Computed values

| Formula | Space group | Functional | Shear modulus G [GPa] | E-modulus [GPa] |
|---|---|---|---|---|
| Bi3Ho8O8Te | P4/mmm | r2SCAN | 40 | 104 |
| LiO9Sr6Y2 | P-31m | r2SCAN | 61 | 152 |
| AlAsBa3CaO8 | Pc | r2SCAN | 38 | 97 |
| FeGe3Mn4 | P-31m | r2SCAN | 60 | 152 |
| N4TiZr3 | C2/m | r2SCAN | 160 | 400 |
| CaYB3O7 | Cmm2 | r2SCAN | 122 | 303 |
| GeS6Si4 | F-43m | r2SCAN | 27 | 66 |
| B18KN21 | Pm | r2SCAN+rVV10 | 77 | 188 |
| In2SbTe | P4/mmm | r2SCAN | 28 | 71 |
| Al6Ca2Cu3Zn8 | R-3m | r2SCAN | 60 | 147 |
| Nb3S10W2 | P-3m1 | r2SCAN | 27 | 66 |
| Mg12N3Sc2 | R-3m | r2SCAN | 35 | 88 |
| C4TaV5 | C2/m | r2SCAN | 121 | 312 |
| CdCo2In5 | Cccm | r2SCAN | 23 | 61 |
| OsSi3Ta4 | I4/mcm | r2SCAN | 115 | 297 |
| Li3P | P6_3/mmc | r2SCAN+rVV10 | 37 | 86 |
| Ir8Pt8BeSi7 | F-43m | r2SCAN | 89 | 240 |
| Al3Ca3Si5Sr | P3m1 | r2SCAN | 35 | 88 |
| Mg4N12TeV6 | I-43m | r2SCAN | 38 | 101 |
| MnO5Ti2 | Cc | r2SCAN+U | 71 | 188 |
| HMn2S | Cmcm | r2SCAN | 23 | 55 |
| Ge2O7Y2 | C2/m | r2SCAN+rVV10 | 49 | 131 |
| Rb4Pt3S5 | P63/mcm | r2SCAN | 11 | 29 |
| Bi2Nb6O | P-4m2 | r2SCAN+rVV10 | 59 | 158 |